When ZrTiCo4 intermetallic (space group F-43m, #216) is calculated with r²SCAN, the shear elastic modulus is 76 GPa and the Young's modulus (Y) is 197 GPa.